According to r2SCAN+rVV10, the etch step F2(g) → F (on a further Si and a further Si) + F (on the site's own Si), with the surface's Si-Si parted (the first reaction of F2 near the Si-Si back bond of (*Si)2SiF2; once the site has reacted with 1 F2) on Si(100)-(2×1) surface with every surface dimer terminated by one F per atom (1.18 nm² cell) (remark: the saddle may be that of another motion) has a F-F distance at the transition state, a bond that the reaction breaks of 1.41 angstrom and a ν_imag of the transition state (lower bound) of 58 cm-1.